First-principles data

With r2SCAN on r2SCAN+rVV10 geometries, we obtain for intact adsorbed RuO4 on fluorinated monoclinic HfO2(-111), with 18.3 F per nm² (coverage 0.76 per nm²) (remark: the surface is metastable, as it has a lower form; a bond of the surface opens) a shift of the vacuum level by the adsorbate (relative to the adsorbate-free surface) of -0.46 eV. With r2SCAN on r2SCAN+rVV10 geometries, we obtain for the adsorbed product of the step O-H* + Si2Cl6 → O-Si(SiCl3)Cl2* + HCl (SiCl3 = trichlorosilyl) on amorphous SiO2 surface with OH at an areal density of 4.1 nm⁻² (surface concentration Γ = 0.69 nm⁻²) (remark: one small patch, and a learned potential made the glass; the surface is metastable, as it has a lower form; the product may have lower forms) a shift of the vacuum level by the adsorbate (relative to the adsorbate-free surface) of 0.16 eV. With r2SCAN on r2SCAN+rVV10 geometries, we obtain for intact adsorbed SiHMe3 on pristine (0001) facet of α-phase Al2O3 (surface concentration Γ = 0.73 nm⁻²) (remark: at best metastable, as a reacted form is lower) a shift of the vacuum level by the adsorbate (relative to the adsorbate-free surface) of -0.57 eV. Calculations on the adsorbed product of the step Si-H* + AlCl3 → Si-AlCl2* + HCl on H–Si(100)(2×1) with one Si–H bond per dimer atom (surface concentration Γ = 0.85 nm⁻²) with r2SCAN on r2SCAN+rVV10 geometries (remark: the product may have lower forms) yield a shift of the vacuum level by the adsorbate (relative to the adsorbate-free surface) of 0.36 eV. With r2SCAN on r2SCAN+rVV10 geometries, we obtain for the adsorbed product of the step HfCl3* → HfCl2* + Cl* (earlier: HfCl4 dissociates at its bond to Cl) on clean β-Si3N4(0001) surface (surface concentration Γ = 0.67 nm⁻²) (remark: the surface is metastable, as it has a lower form; the product may have lower forms) a shift of the vacuum level by the adsorbate (relative to the adsorbate-free surface) of 0.73 eV. Calculations on intact adsorbed HF on InGaZnO4 (amorphous, bare surface) (surface concentration Γ = 0.86 nm⁻²) with r2SCAN on r2SCAN+rVV10 geometries (remark: one small patch, and a learned potential made the glass; at best metastable, as a reacted form is lower) yield a shift of the vacuum level by the adsorbate (relative to the adsorbate-free surface) of 0.15 eV.